Task: estimate the PET-OMat-S (machine-learned potential) result for WS<sub>2</sub> (Pa-3) (under an applied pressure of 0.5 GPa) (remark: doubtful: it includes the strain energy of another functional's geometry).
Answer: enthalpy with the R3m phase taken as zero 655.3 meV per atom

Q: What does r²SCAN give for TaNaS<sub>3</sub> (Cc) (under an applied pressure of 2 GPa)?
A: The enthalpy with the R3m phase taken as zero is -124.8 meV per atom.